Simulation summary

HSE06 run on rubidium chromium chloride (RbCrCl3) [P-1, no. 2], neutral Cl interstitial (Cl_i), 30-atom cell, from the pure elements (remark: not the ground state) finished: energy of formation = -0.6 eV
PET-MAD-S 1.6 (machine-learned potential) run on sodium cadmium antimonide (NaCdSb) [P4/nmm, no. 129], neutral Cd vacancy (VCd), 24-atom cell, from the pure elements finished: energy of formation = 1.1 eV
r2SCAN+rVV10 run on palladium chloride (PdCl2), neutral Cl vacancy (VCl) in a sheet, 36-atom cell, Pd-rich (remark: doubtful: it includes the strain energy of another functional's geometry) finished: energy of formation = 1.6 eV
SevenNet-0 (machine-learned potential) run on NaTaO3 [Cmcm], neutral O vacancy (site 3 of 3), 40-atom cell, from the pure elements finished: energy of formation = 5.5 eV
TM run on K2Cu3Ge5O14 [P-1, no. 2], neutral O vacancy (VO) (site 6 of 7), 48-atom cell, from the pure elements (remark: doubtful: it includes the strain energy of another functional's geometry) finished: energy of formation = 3.0 eV
HSE06 run on cobalt germanide (Co5Ge) [Cmmm, no. 65], neutral Co vacancy (VCo) (site 3 of 3), 36-atom cell, Co-rich (remark: doubtful: it includes the strain energy of another functional's geometry) finished: energy of formation = 1.2 eV
OFR2 run on intermetallic ScTaRuIr [F-43m, no. 216], neutral Ru-on-Sc antisite (RuSc), 32-atom cell, from the pure elements (remark: doubtful: it includes the strain energy of another functional's geometry) finished: energy of formation = 1.6 eV
PBEsol run on SnSi2Ge3 [Cc, no. 9], neutral Sn vacancy (VSn), 36-atom cell, from the pure elements (remark: doubtful) finished: energy of formation = 2.5 eV
r2SCAN run on B6As5Sb [Pm], neutral As vacancy (site 4 of 5), 48-atom cell, from the pure elements finished: energy of formation = 5.8 eV
PBEsol run on Hf2GeSiO8 [C2, no. 5], neutral Hf vacancy (VHf) (site 2 of 2), 24-atom cell, from the pure elements (remark: doubtful: it relaxed to a cell whose proportions differ from the given one's by over 8%) finished: energy of formation = 17.9 eV
PBEsol run on MgLa2Pt3Sn4 [P-4m2], neutral La vacancy, 30-atom cell, from the pure elements (remark: doubtful) finished: energy of formation = 4.3 eV
AM05 run on gallium aluminum phosphide (Ga2AlP3) [Cm, no. 8], neutral P vacancy (VP) (site 3 of 6), 36-atom cell, from the pure elements (remark: doubtful: it includes the strain energy of another functional's geometry) finished: energy of formation = 3.6 eV
r2SCAN run on intermetallic MgZrAu6 [C2/m, no. 12], neutral Au vacancy (VAu) (next to 8 Au, 2 Mg and 2 Zr), 32-atom cell, from the pure elements finished: energy of formation = 1.0 eV
HSE06+D3(BJ) run on I [Cmcm], neutral I vacancy (site 2 of 2), 32-atom cell, from the pure elements (remark: doubtful: it includes the strain energy of another functional's geometry) finished: energy of formation = 1.5 eV
PBEsol run on intermetallic V4W3Mn [P4/mmm, no. 123], neutral vanadium-on-Mn antisite, 32-atom cell, from the pure elements finished: energy of formation = 0.3 eV
r2SCAN+SOC run on niobium vanadium boride (NbVB) [I4/mmm, no. 139], neutral N interstitial (N_i), 30-atom cell, from the pure elements finished: energy of formation = 0.7 eV